Simulation summary

Formula & Symmetry & Case & Theory & Result \\
\hline
TiSi$_{2}$ & Fddd & randomly distributed Zr_Ti substitutional defects, 24.8 defects per 100 lattice sites, i.e. 74% of the Ti sublattice & PBEsol & shortest Ti–Ti distance 3.26 Å; closest Ti···Zr contact 3.24 Å; closest Ti···Si contact 2.56 Å; shortest Zr–Zr distance 3.24 Å; closest Zr···Si contact 2.63 Å; shortest Si–Si distance 2.50 Å \\
Ta & Im$\bar{3}$m & randomly distributed Ti_Ta substitutional defects, 6.0 for every 100 atomic sites of the perfect crystal & PBEsol & shortest Ti–Ti distance 2.84 Å; closest Ti···Ta contact 2.81 Å; shortest Ta–Ta distance 2.80 Å \\